Simulation summary

Formula, Case, Method, Remark, Initial-state O 1s core-level shift (CLS) from the mean O binding energy in the defect-free film [eV], "O 1s BE shift (initial state only, same atom, defective minus pristine) [eV]"
amorphous InGaZnO4 cooled from the melt at 3 K/ps, "O atom (bonded to 1 In, 1 Ga and 1 Zn; 3.63 Å from the defect) at interstitial H (charge -1; as H on metal; nearest metals Ga at 1.7 Å, Zn at 1.8 Å, Ga at 2.5 Å, In at 2.9 Å and In at 3.2 Å)", DFT-r2SCAN, "not checked against measurements; a learned potential made the glass; usually not the lowest form at this charge; without the cell's charged background, about 0.2 eV higher per unit of positive charge; with the core hole its sign may differ", -0.41, -0.05